Zn2GeSiP4 [I-4] / r2SCAN / averaged Zn self-IFC 119 N/m / averaged Ge self-IFC 219 N/m / averaged Si self-IFC 244 N/m / averaged P self-IFC 204 N/m
CrH16C8O2Br2 [P-1] / r2SCAN+rVV10 / averaged Cr self-IFC 149 N/m / averaged H self-IFC 228 N/m / averaged C self-IFC 801 N/m / averaged O self-IFC 424 N/m / averaged Br self-IFC 53 N/m
ZnIr2S4 [Fd-3m] / r2SCAN / averaged Zn self-IFC 86 N/m / averaged Ir self-IFC 349 N/m / averaged S self-IFC 209 N/m
Cu$_{2}$ZnSiSe$_{3}$S [Cm, monoclinic] / r2SCAN / averaged Cu self-IFC 69 N/m / averaged Zn self-IFC 89 N/m / averaged Si self-IFC 230 N/m / averaged Se self-IFC 153 N/m / averaged S self-IFC 166 N/m
TiW$_{3}$ [Immm, orthorhombic] / r2SCAN / averaged Ti self-IFC 199 N/m / averaged W self-IFC 272 N/m
Y$_{2}$MgIrO$_{6}$ [P2$_{1}$/c, monoclinic] / r2SCAN / averaged Y self-IFC 199 N/m / averaged Mg self-IFC 191 N/m / averaged Ir self-IFC 626 N/m / averaged O self-IFC 199 N/m
NaLi$_{2}$Sb [Fm$\bar{3}$m, cubic] / r2SCAN / averaged Na self-IFC 34 N/m / averaged Li self-IFC 34 N/m / averaged Sb self-IFC 68 N/m
Ta$_{5}$B$_{6}$ [Cmmm, orthorhombic] / r2SCAN / averaged Ta self-IFC 347 N/m / averaged B self-IFC 228 N/m
Ge3Te2Se [P3m1] / r2SCAN+rVV10 / averaged Ge self-IFC 65 N/m / averaged Te self-IFC 89 N/m / averaged Se self-IFC 63 N/m
Ba$_{4}$TiP$_{4}$ [P$\bar{4}$3n, cubic] / r2SCAN+rVV10 / averaged Ba self-IFC 59 N/m / averaged Ti self-IFC 224 N/m / averaged P self-IFC 91 N/m
NaAlMo$_{2}$O$_{8}$ (sodium aluminum molybdate) [C2/c, monoclinic] / r2SCAN / averaged Na self-IFC 38 N/m / averaged Al self-IFC 280 N/m / averaged Mo self-IFC 993 N/m / averaged O self-IFC 285 N/m
ZnCoP$_{2}$O$_{7}$ [P2$_{1}$/c, monoclinic] / r2SCAN+U / averaged Zn self-IFC 156 N/m / averaged Co self-IFC 157 N/m / averaged P self-IFC 1008 N/m / averaged O self-IFC 366 N/m